Computed values

formula & space group & case & theory & remark & result \\
\hline
magnesia & - & In$_{Mg}$ & HSE06 & further charges may be stable & PL FWHM (300 K, hole capture, initial charge 0) 0.80 eV \\
Mg$_4$B$_6$O$_{13}$ & I$\bar{4}$3m, #217 & - & r²SCAN & - & enthalpy of formation -2.78 eV/atom \\
lead fluoride sulfate & C2/c, #15 & F$_{i}$ & r2SCAN with HSE06 band edges & further charges may be stable & (0/-1) CTL above the VBM 0.93 eV; (0/-1) CTL below the CBM 4.12 eV \\
K$_2$Na(NH$_2$)$_3$(1 0 0) surface & P4$_2$/m, #84 & Na termination above 2 H (out of NaNH$_2$), 2 H, 3 N, 2 H and 4 K, from the bulk band edges & r²SCAN & - & electron affinity 1.62 eV \\
Ca$_3$CrN$_3$ (calcium chromium nitride) & Cmcm, #63 & (1 1 0) facet, Ca termination above N and Ca, from the bulk band edges & r²SCAN & - & electron affinity 2.73 eV \\
ordered TiGe$_{0.5}$Si$_{1.5}$ & C222$_1$, #20 & dilute-limit Ga incorporation & r²SCAN & it replaces Ge; with a chemical potential of 0.0 eV for the replaced atom & solution enthalpy referenced to the pure solute element 0.11 eV \\
yttrium oxide fluoride & P2$_1$/c, #14 & V$_{F}$ & r2SCAN with HSE06 band edges & further charges may be stable & (+1/0) CTL above the VBM 4.30 eV; (+1/0) CTL below the CBM 2.36 eV; (0/-1) CTL above the VBM 5.40 eV; (0/-1) CTL below the CBM 1.26 eV \\
Ca$_5$MgTe$_6$ (calcium magnesium telluride) & C2/m, #12 & F$_{Te}$, site multiplicity 4, Wyckoff letter i, coordinates 0.26, 0, 0.74 & r2SCAN+rVV10 with HSE06 band edges & - & (+1/0) CTL above the VBM 2.10 eV; (+1/0) CTL below the CBM 0.28 eV; (0/-1) CTL above the VBM 2.17 eV; (0/-1) CTL below the CBM 0.21 eV \\
ordered Hg$_{0.125}$Cd$_{0.875}$Te & F$\bar{4}$3m, #216 & Te$_{i}$ & HSE06 & - & (+2/+1) CTL above the VBM 0.25 eV; (+2/+1) CTL below the CBM 1.03 eV; (+1/0) CTL above the VBM 0.30 eV; (+1/0) CTL below the CBM 0.97 eV \\
Pb$_3$SnTe$_4$ (lead tin telluride) & Pm$\bar{3}$m, #221 & (1 1 0) facet, a half layer of Pb$_2$Te$_2$ termination above PbSnTe$_2$ & r2SCAN+rVV10 & - & direction-averaged surface stress (tensile positive) 0.0 N/m \\
InAs$_{0.378}$Sb$_{0.622}$ & F$\bar{4}$3m, #216 & random substitutional alloy & r2SCAN+rVV10 & - & ΔH$_{mix}$ 15.3 meV/atom; ΔH$_{mix}$/[x(1 − x)] 0.130 eV per shared site; D$_{calc}$ 5.67 g/cm3; deviation from Vegard's law, (V − V$_{Vegard}$)/V$_{Vegard}$ -0.1 % \\
MgRu$_2$O$_6$ (magnesium ruthenium oxide) & P321, #150 & (10$\bar{1}$1) facet, Ru termination above RuO$_3$ & r²SCAN & - & electron work function 6.03 eV \\
SrVHTeO$_6$(0 0 1) surface & P2$_1$/c, #14 & O termination above O and Sr, from the bulk band edges & r²SCAN & - & valence band maximum below the vacuum level 7.10 eV \\
indium gallium zinc oxide & - & V$_{O}^{0}$ (on the site with bonds of Ga 1.94, In 2.21, In 2.21, In 2.23 Å), ordered crystalline, q = 0 & CCSD(T) embedded in RPA+ & this method missed its lab check & energy of formation taking half the total energy of an isolated O$_2$ molecule as the reference 5.24 eV \\
Ba2SiSe4 & P21/m & (011) surface, ending in Ba over 2 Se, from the bulk band edges & r2SCAN+rVV10 & - & valence band maximum below the vacuum level 4.74 eV \\
CuAu-ordered Ga$_{0.5}$Al$_{0.5}$N & - & N$_{i}$, growth conditions giving the lowest defect formation energy & r2SCAN with HSE06 band edges & - & formation energy (charge +3, Fermi level at VBM) 3.18 eV; formation energy (charge +2, Fermi level at VBM) 3.16 eV; formation energy (charge +1, Fermi level at VBM) 3.71 eV; formation energy (charge 0, Fermi level at VBM) 5.77 eV; formation energy (charge -1, Fermi level at VBM) 8.92 eV \\
InAl3N4 & Cm & interstitial H & r2SCAN with HSE06 band edges & - & (+1/-1) CTL above the VBM 2.64 eV; (+1/-1) CTL below the CBM 0.87 eV \\
Y$_2$Mo$_4$O$_{15}$ (yttrium molybdenum oxide) & P2$_1$/c, #14 & Cl$_{O}$, at (0.28, 0.65, 0.08), Wyckoff 4e, for the growth condition that minimizes the defect's E$_f$ & r2SCAN with HSE06 band edges & - & formation energy (charge +1, Fermi level at VBM) -1.57 eV; formation energy (charge 0, Fermi level at VBM) 1.95 eV \\
NbAs$_{0.5}$P$_{0.5}$ & I4$_1$md, #109 & random substitutional alloy & r²SCAN & - & ΔH$_{mix}$ 9.9 meV/atom; ΔH$_{mix}$/[x(1 − x)] 0.079 eV per shared site; D$_{calc}$ 7.22 g/cm3; deviation from Vegard's law, (V − V$_{Vegard}$)/V$_{Vegard}$ 0.0 % \\
Mg$_2$Mo$_3$O$_8$ (magnesium molybdenum oxide) & P6$_3$mc, #186 & V$_{Mo}$ & r2SCAN with HSE06 band edges & - & ZPL position for hole capture by a center of charge -1 1.72 eV; lattice relaxation energy for hole capture by the -1 charge state 0.60 eV; avg. phonon energy (h⁺ capture at q = -1) 56 meV; lower bound to the Huang-Rhys S factor for hole capture at a centre in charge state -1 10.7; classical activation barrier to radiationless hole capture at a centre of charge -1 0.53 eV; photoluminescence peak energy for radiative recombination of a valence-band hole with the defect in charge state -1 1.12 eV \\
ordered Mg$_{0.5}$Zn$_{0.5}$Se & Cm, #8 & V$_{Se}$, Wyckoff site 2a, (x, y, z) = (0.93, 0, 0.32), atomic chemical potentials minimizing the defect formation energy & r2SCAN+rVV10 with HSE06 band edges & - & formation energy (charge +2, Fermi level at VBM) -0.78 eV; formation energy (charge +1, Fermi level at VBM) 1.20 eV; formation energy (charge 0, Fermi level at VBM) 2.47 eV; formation energy (charge -1, Fermi level at VBM) 5.19 eV; formation energy (charge -2, Fermi level at VBM) 7.96 eV \\
Ag$_3$VSe$_3$S(02$\bar{2}$1) surface & R3m, #160 & 3 Ag termination above Se, from the bulk band edges & r2SCAN+rVV10 & - & valence band maximum below the vacuum level 5.89 eV \\
beta-trisilicon tetranitride & - & Au$_{Si}$ & r2SCAN with HSE06 band edges & - & (-2/-3) CTL above the VBM 3.38 eV; (-2/-3) CTL below the CBM 2.39 eV \\
Cu6Zn3Sn3Se4S8 & Cm & self-trapped electron & r²SCAN & no self-trapped carrier was found & energy gain upon self-trapping 0.00 eV \\